Si2Cl6 on am-SiO2 with a surface Si-CH3 concentration of 4.1×10¹⁴ cm⁻², non-dissociative adsorption, θ = 0.69 nm⁻² by ωB97M-V//r²SCAN+rVV10 (remark: not checked against measurements; one small patch, and a learned potential made the glass) → adsorption energy, defined as E(adsorbate/surface) − E(surface) − E(free adsorbate) -0.57 eV
benzaldehyde adsorbed on hydroxylated monoclinic HfO2(-111), with 2.3 terminal OH and 2.3 bridging OH per nm², non-dissociative adsorption, θ = 0.76 nm⁻² by rev-vdW-DF2//r²SCAN+rVV10 (remark: not checked against measurements) → adsorption energy, defined as E(adsorbate/surface) − E(surface) − E(free adsorbate) -1.20 eV
ZrCl4 on unpassivated NiAl(110), non-dissociative adsorption, θ = 1.08 nm⁻² by rev-vdW-DF2 (remark: the same calculation in r2SCAN+rVV10 missed its lab check) → adsorption energy, defined as E(adsorbate/surface) − E(surface) − E(free adsorbate) -1.58 eV
acetic acid adsorbed on bare rutile SnO2(110), non-dissociative adsorption, θ = 0.78 nm⁻² by HSE06-D3//r²SCAN+rVV10 (remark: depends on the slab's thickness; at best metastable, as a reacted form is lower in r2SCAN+rVV10) → adsorption energy, defined as E(adsorbate/surface) − E(surface) − E(free adsorbate) -1.48 eV
Ru(acac)2(CO)2 adsorbed on Ru(0001) precovered with 15.7 Si per nm², 1.59 nm² cell, acac: acetylacetonate by r²SCAN+rVV10//rev-vdW-DF2 (remark: the same calculation in rev-vdW-DF2 missed its lab check on clean surfaces; the search may have missed a lower arrangement of the layer) → energy of adsorption (negative = exothermic) -0.90 eV
Si2H6 on Si-terminated C54 TiSi2(111) with 8.8 preadsorbed Br atoms per nm², lateral cell area: 1.36 nm² by r²SCAN+rVV10//rev-vdW-DF2 (remark: the same calculation in rev-vdW-DF2 missed its lab check on clean surfaces; the surface itself rearranges; the layer has a lower arrangement that the search missed; may include a further rebuilding of the surface; the layer is metastable) → energy of adsorption (negative = exothermic) -0.29 eV
AlMe2(OiPr) adsorbed on fluorinated monoclinic ZrO2(-111), with 18.0 F per nm², non-dissociative adsorption, θ = 0.75 nm⁻² by HSE06-D3//r²SCAN+rVV10 (remark: not checked against measurements; counts from the monomer, though the vapour can be largely dimers; the surface is metastable, as it has a lower form; a bond of the surface opens) → adsorption energy, defined as E(adsorbate/surface) − E(surface) − E(free adsorbate) -2.26 eV
CF4_ads on molybdenum (110) by optB88-vdW//rev-vdW-DF2 (remark: the same calculation in rev-vdW-DF2 missed its lab check) → energy of adsorption (negative = exothermic) -0.20 eV, formation energy referenced to gas-phase HF, CH4 and H2 2.26 eV
F adsorbed on Si(100)-(2×1):H, one H per dimer atom, adsorbate loading of 0.85 per nm² by ωB97M-V//r²SCAN+rVV10 (remark: not checked against measurements; a bond of the surface opens) → adsorption energy, defined as E(adsorbate/surface) − E(surface) − E(free adsorbate) -3.64 eV, adsorption energy referenced to half a gas-phase F2 molecule -2.82 eV
BMe3 adsorbed on bare W(110), non-dissociative adsorption, θ = 0.88 nm⁻² by vdW-DF2 (remark: the same calculation in r2SCAN+rVV10 missed its lab check) → adsorption energy, defined as E(adsorbate/surface) − E(surface) − E(free adsorbate) -0.07 eV
adsorption system of NbCl5 on hydroxylated Al2O3(0001) (α phase), 15.3 bridging OH nm^-2, non-dissociative adsorption, θ = 0.73 nm⁻² by RPBE-D3//r²SCAN+rVV10 (remark: not checked against measurements; a bond of the surface opens) → adsorption energy, defined as E(adsorbate/surface) − E(surface) − E(free adsorbate) -1.14 eV
HF adsorbed on bare anatase TiO2(101), coverage 0.86 per nm², intact by ωB97M-V//r²SCAN+rVV10 (remark: not checked against measurements) → adsorption energy, defined as E(adsorbate/surface) − E(surface) − E(free adsorbate) -0.63 eV
Rh(CH2CHCH2)3 adsorbed on Rh(111) with a precoverage of 5.7 CO nm⁻², lateral cell area: 1.57 nm² by optB88-vdW//rev-vdW-DF2 (remark: the same calculation in rev-vdW-DF2 missed its lab check on clean surfaces) → energy of adsorption (negative = exothermic) -2.40 eV
ZnCl2_ads on nickel (111) by r²SCAN+rVV10//rev-vdW-DF2 (remark: the same calculation in rev-vdW-DF2 missed its lab check; some starts fell apart, so it may be short-lived) → energy of adsorption (negative = exothermic) -2.07 eV, ΔE_f (vs. Zn(s), HCl(g), H2(g)) -2.79 eV
SiCl3N(CH3)2 adsorbed on Co/Si-terminated CoSi(100) by RPBE//rev-vdW-DF2 (remark: the same calculation in rev-vdW-DF2 missed its lab check; an adsorbed state has a lower form, perhaps behind a barrier) → energy of adsorption (negative = exothermic) 0.33 eV, formation energy w.r.t. CH4(g), NH3(g), SiH4(g), HCl(g) and H2(g) 0.14 eV
HF adsorbed on fluorinated hexagonal La2O3(0001), with 15.0 F per nm², non-dissociative adsorption, θ = 0.83 nm⁻² by rev-vdW-DF2//r²SCAN+rVV10 (remark: not checked against measurements; one of several forms of this termination; the surface is metastable, as it has a lower form) → adsorption energy, defined as E(adsorbate/surface) − E(surface) − E(free adsorbate) -0.55 eV
tBuOH adsorbed on Ir(111), with a quarter layer of O in fcc hollows (2×2), non-dissociative adsorption, θ = 0.98 nm⁻² by r²SCAN+rVV10 (remark: not checked against measurements) → adsorption energy, defined as E(adsorbate/surface) − E(surface) − E(free adsorbate) -1.20 eV
TiCl4 on 4H-polytype SiC(0001) whose top Si atoms each carry one OH, non-dissociative adsorption, θ = 1.02 nm⁻² by rev-vdW-DF2//r²SCAN+rVV10 (remark: not checked against measurements; an idealized termination) → adsorption energy, defined as E(adsorbate/surface) − E(surface) − E(free adsorbate) -0.34 eV
SiH3(NMe2) adsorbed on hydroxylated bixbyite Y2O3(111), with 3.1 bridging OH per nm², non-dissociative adsorption, θ = 0.52 nm⁻² by HSE06-D3//r²SCAN+rVV10 (remark: not checked against measurements) → adsorption energy, defined as E(adsorbate/surface) − E(surface) − E(free adsorbate) -1.77 eV
Hf(NMe2)4 adsorbed on fluorinated β-Ga2O3(010), with 2.9 terminal F and 8.7 bridging F per nm², non-dissociative adsorption, θ = 0.73 nm⁻² by r²SCAN+rVV10 (remark: not checked against measurements; the surface is metastable, as it has a lower form; a bond of the surface opens) → adsorption energy, defined as E(adsorbate/surface) − E(surface) − E(free adsorbate) -4.02 eV
B2H6 on wurtzite-type ZnO(10-10) bearing 3.0 singly coordinated OH, 3.0 bridging OH and 3.0 molecular H2O per nm², non-dissociative adsorption, θ = 0.75 nm⁻² by r²SCAN+rVV10 (remark: not checked against measurements; at best metastable, as a reacted form is lower in r2SCAN+rVV10) → adsorption energy, defined as E(adsorbate/surface) − E(surface) − E(free adsorbate) -0.35 eV
Si0.5Ge0.5(100)-(2×1) with Cl-capped dimers (one Cl per dimer atom) and adsorbed WF6, non-dissociative adsorption, θ = 0.82 nm⁻² by ωB97M-V//r²SCAN+rVV10 (remark: not checked against measurements; one random arrangement of the alloy) → adsorption energy, defined as E(adsorbate/surface) − E(surface) − E(free adsorbate) -0.28 eV
HF adsorbed on CoAl(110) exposing both Al and Co atoms by optB88-vdW//rev-vdW-DF2 (remark: the same calculation in rev-vdW-DF2 missed its lab check) → energy of adsorption (negative = exothermic) -0.26 eV